Ca2H3Cl (P-3m1, #164)
functional: DFT (r2SCAN)
first-neighbor distance r(Ca–H): 2.23 Å
smallest hydrogen–hydrogen separation d_min: 2.44 Å
first-neighbor distance r(Ca–Cl): 2.99 Å

Cu12GaAl3 (P4/mmm)
functional: DFT (r2SCAN)
cell volume per atom: 12.1 A^3/atom

Hf4GaP (P4/mcc, #124)
functional: DFT (r2SCAN)
smallest gallium–gallium separation d_min: 2.62 Å
smallest phosphorus–phosphorus separation d_min: 2.62 Å
first-neighbor distance r(Hf–P): 2.74 Å

Sr2Mg3Al (R-3m, #166)
functional: DFT (r2SCAN)
B_0: 32 GPa